Calculated properties

With DFT (r2SCAN), we obtain for LuInGa2O6 (lutetium indium gallium oxide) in P-3m1 an elastic Debye temperature of 490.8 K.
Calculations on Ru3AuAlB7 (ruthenium gold aluminum boride) in Pm (+2% biaxial strain in the (001) plane) with DFT-PBEsol (remark: doubtful) yield an energy relative to the unstrained cell of 8.205 meV/atom.
Calculations on BaPbZr2O6 (barium lead zirconium oxide) in P4/mmm with PBE+U yield a calculated smallest direct gap of 3.457 eV.
With DFT-PBEsol, we obtain for NbSiAs in P4/nmm a density of states within about 0.2 eV of the Fermi level of 0.196 states/eV per atom.
With PET-OMAD-S (machine-learned potential), we obtain for MgZn5O6 (magnesium zinc oxide) in P3m1 (+3% biaxial strain in the (10-10) plane) an energy relative to the unstrained cell of 11.97 meV/atom and a mean in-plane stress, positive in tension of 5.372 GPa.
Calculations on AuSb2 (gold antimonide) in Fm-3m with DFT-PBEsol yield a density of states within about 0.2 eV of the Fermi level of 0.329 states/eV per atom, an elastic constant C11 of 93.96 GPa, an elastic constant C12 of 79.21 GPa and an elastic constant C44 of -8.06 GPa.
Calculations on Cs4Au6S5 (cesium gold sulfide) in P31m (+1.5% uniaxial strain along [0001]) with DFT-PBEsol yield a calculated smallest direct gap of 2.241 eV.
Calculations on LaHfNO2 in Pmma (at 6 GPa) with DFT (r2SCAN) yield a mean electron mass of 0.54 electron masses.
Calculations on Zn3SSeTe in P3m1 (-0.75% biaxial strain in the (0001) plane) with GW (G₀W₀@PBE) yield a calculated smallest direct gap of 0.814 eV.
With DFT (r2SCAN), we obtain for fluorite-type CoSi2 (at 6 GPa) a lowest optical phonon at the zone centre (negative if imaginary) of 359.3 cm⁻¹.
With SevenNet-0 (machine-learned potential), we obtain for Zr3NbO8 (zirconium niobium oxide) in R-3m a lowest optical phonon at the zone centre (negative if imaginary) of 91.96 cm⁻¹.
Calculations on half-Heusler ZrCoAs with DFT (r2SCAN) yield an elastic constant C44 of 84.08 GPa, a Poisson's ratio (Hill average) of 0.268, a longitudinal speed of sound in a polycrystal of 6.111 km/s, a transverse speed of sound in a polycrystal of 3.443 km/s and an elastic Debye temperature of 449.7 K.